r²SCAN+rVV10 run on (2×1)-reconstructed Ge(100) surface with each dimer atom capped by a single H, etch step (*Ge)2(*GeH)Ge• + COF2(g) → (*Ge)2(*GeH)GeF + COF(g) (the dangling bond taking F from COF2), simulation cell of 1.28 nm² finished: zero-point vibrational energy (ZPVE) correction to the barrier height from the adsorbed state = -0.08 eV, ΔE_ZPE of the transition state vs. separated reactants = -0.07 eV, zero-point contribution to the adsorption energy of the reactant = 0.01 eV, zero-point energy correction to the reaction energy from separated reactants to separated products = -0.10 eV
r²SCAN+rVV10 run on hydroxylated α-cristobalite SiO2(101) with 4.9 single silanols per nm², reaction O-Sb(OEt)2* + H2O + H2O → O-Sb(OH)(OEt)* + EtOH + H2O (co-reactant's ligand exchange; following O-H* + Sb(OEt)3 → O-Sb(OEt)2* + EtOH; the grafted Sb is bonded to one O of the surface), A = 1.63 nm² per surface cell finished: ZPE(TS) − ZPE(adsorbed state) = -0.13 eV, ΔE_ZPE of the TS with respect to the separated reactants = 0.08 eV, zero-point correction to the co-adsorption energy of both molecules before reaction = 0.21 eV, zero-point energy correction to the reaction energy from the separated reactants to the separated products = 0.03 eV
r²SCAN+rVV10 run on Si(110) with all other surface sites terminated by H, reaction Si(SiH3)4(g) → Si(SiH3)3* + SiH3* (dissociative adsorption) at two bonded surface atoms (bare Si and bare Si), in-plane supercell area of 1.25 nm² finished: ZPE contribution to Ea (from the adsorbed state) = -0.04 eV, change in zero-point energy from the separated reactants to the transition state = -0.04 eV, zero-point vibrational energy (ZPVE) correction to the adsorption energy prior to reaction = 0.00 eV, ZPE contribution to the product energy relative to the separated reactants = 0.04 eV